CdInSbS(11-20) slab (R3m, rhombohedral), 11.0 Å thick film / HSEsol / EA: 3.90 eV
Ag3GeS4 (I-42m), Se substituting for S, 1 in 16 / r2SCAN-L / N(E) within ~0.4 eV of EF: 0.552 states/eV per atom
Ir2Rh (Immm), (001) surface, 16.2 Å film / HSE06 (remark: doubtful: it includes the strain energy of another functional's geometry) / E_surf: 3.57 J/m2
LaGa3Al(100) slab (I4mm, tetragonal), 11.2 Å thick film / r2SCAN / mean NN distance: 2.719 Å / film thickness t from the outermost nuclear positions: 9.323 Å / closest atom–atom distance: 2.496 Å
TiAuCu2 (Fm-3m, cubic) / PBEsol / formation energy per atom: -0.21 eV atom⁻¹
Zr5FeSb3 (P63/mcm, hexagonal) / r2SCAN / N(E) within ~0.4 eV of EF: 0.603 states/eV per atom / degree of spin polarisation around EF: 5.24 % / largest local spin magnetic moment μ_spin: 2.435 μB
Al5B2P2As5 (R3m, rhombohedral), point defect In_Al (site 2 of 5), 1 out of 15 / PET-OMat-S+D3(BJ) (machine-learned potential) / substitutional energy: 0.94 eV
SrCu3O4 (Cmmm, orthorhombic), point defect Va_Sr^×, calculated in a cell of 32 atoms / r2SCAN (remark: doubtful) / total spin moment ms of the cell: 2.001 μB / largest local spin magnetic moment μ_spin: 0.527 μB